Simulation summary

Crystal, Case, Functional, Remark, Result
Si on Hf's site near the interface of monoclinic HfO2(001) on amorphous SiO2, "m-HfO₂, 5.8 Å from interface 1, 7×O coordination", DFT (r2SCAN), one site in one model; the same calculation in HSE06 missed its lab check, "Hubbard U of the defect level, U_eff, with q = -1 as the middle charge state 0.21 eV"
interstitial O near the a-HfO₂/a-InGa₃Zn₂O₈ interface, "a-HfO₂ side, 3.1 Å from interface 1, nearest neighbors 1 Hf and 2 O (q = +2), 4 Hf (q = -2)", TASK, one site in one model; the defect moves or rebonds away from this site; its depth differs with its charge; the same calculation in HSE06 missed its lab check, "Hubbard U of the defect level, U_eff, with q = +1 as the middle charge state 0.65 eV"
"O vacancy in the near-interface region of the SiO₂/4H-SiC stack with polar interfaces, model 3", "d = 0.8 Å into a-SiO₂ from interface 1, 4H-SiC(0001) Si face / a-SiO₂, 2 Si nearest neighbors", HISS, one site in one model; the same calculation in HSE06 missed its lab check, "Hubbard U of the defect level, U_eff, with q = +1 as the middle charge state -1.77 eV"
substitutional N_Si near the interface of SiO₂ with an Si(001) substrate, "1.5 Å into the Si from interface 2, at a site bonded to 2 O + 2 Si", TASK, one site in one model; a nearby site is lower; a lower state of another sort isn't counted; includes a wider rearrangement of the stack; its rebonding leaves an atom further out short of a bond; the same calculation in HSE06 missed its lab check, "Hubbard U of the defect level, U_eff, with q = 0 as the middle charge state 0.53 eV; Hubbard U of the defect level, U_eff, with q = -1 as the middle charge state 3.46 eV; Hubbard U of the defect level, U_eff, with q = -2 as the middle charge state -2.27 eV"